Calculated properties

We ran MACE-MPA-0 (machine-learned potential) on SnHf₂Sr₃O₉ (space group #164) (remark: without LO-TO splitting) and found that its highest zone-center phonon is 797 cm⁻¹.